Simulation summary

crystal  space group  case  functional  remark  result
CrTeO6  P4/mbm, no. 127  -  r²SCAN+rVV10  doubtful: it includes the strain energy of another functional's geometry  enthalpy of formation -1.1 eV/atom
RhCu  Cmmm, no. 65  at 3 GPa  DFT (PBE)  -  V/N 13 Å³ per atom